DFT results

r2SCAN meta-GGA gives orthorhombic In5Te (Cmmm, No. 65) a DOS at E_F of 0.42 per eV per atom. r2SCAN meta-GGA predicts that VRh2Pt3 (Fddd) has a DOS at E_F of 1.05 per eV per atom. r2SCAN meta-GGA gives orthorhombic Rh5Sn4Sr2 (Fmmm, No. 69) a DOS at E_F of 0.46 per eV per atom. r2SCAN meta-GGA gives rhombohedral As3Pd4Se5 (R3, No. 146) a DOS at E_F of 0.44 per eV per atom. r2SCAN meta-GGA predicts that hexagonal AlIn2Zr6 (P-62m, No. 189) has a DOS at E_F of 0.95 per eV per atom. r2SCAN meta-GGA gives tetragonal AlAu2Ni (P4/mmm, No. 123) a DOS at E_F of 0.46 per eV per atom. r2SCAN meta-GGA predicts that tetragonal CaIrLa2Sr (P4/mmm, No. 123) has a DOS at E_F of 0.63 per eV per atom. r2SCAN meta-GGA predicts that orthorhombic IrLa3Si2 (Pnma, No. 62) has a DOS at E_F of 0.32 per eV per atom. r2SCAN meta-GGA gives hexagonal CoNb4S8 (P63/mmc, No. 194) a DOS at E_F of 0.32 per eV per atom. r2SCAN meta-GGA gives Mg5Pd4Al4 (I4/m) a DOS at E_F of 0.22 per eV per atom. r2SCAN meta-GGA gives tetragonal MgPt5ScSi2 (P4/mmm, No. 123) a DOS at E_F of 0.42 per eV per atom. r2SCAN meta-GGA predicts that Ti6IrAs2 (P-62m) has a DOS at E_F of 0.67 per eV per atom. r2SCAN meta-GGA gives hexagonal Zn5Zr (P6/mmm, No. 191) a DOS at E_F of 0.33 per eV per atom. r2SCAN meta-GGA predicts that tetragonal Cu2Ga2PdPtTi2 (P-4m2, No. 115) has a DOS at E_F of 0.40 per eV per atom. r2SCAN meta-GGA gives orthorhombic LaPdPtY (Amm2, No. 38) a DOS at E_F of 0.63 per eV per atom. r2SCAN meta-GGA gives orthorhombic As2LiMnNa2 (Ibam, No. 72) a DOS at E_F of 0.22 per eV per atom. r2SCAN meta-GGA gives Mg2SbS (R-3m) a DOS at E_F of 0.24 per eV per atom. r2SCAN meta-GGA gives CrAgAu6 (P4/mmm) a DOS at E_F of 0.28 per eV per atom. r2SCAN meta-GGA gives WMo3B4 (Amm2) a DOS at E_F of 0.42 per eV per atom. r2SCAN meta-GGA gives tetragonal Ta5W (P4/mmm, No. 123) a DOS at E_F of 1.02 per eV per atom. r2SCAN meta-GGA predicts that Y2PtAu3 (Pmm2) has a DOS at E_F of 0.62 per eV per atom. r2SCAN+rVV10 gives tetragonal BaCFe (P4/nmm, No. 129) a DOS at E_F of 0.62 per eV per atom. r2SCAN+rVV10 gives orthorhombic GaGeKTe3 (Cmcm, No. 63) a DOS at E_F of 0.019 per eV per atom. r2SCAN meta-GGA gives eta2-AlCu a DOS at E_F of 0.19 per eV per atom.